DFT results

With r²SCAN, we obtain for La8CoRu2 (C2/m, monoclinic) a resistivity times mean free path along worst axis of 43.6 ×10⁻¹⁶ Ω m².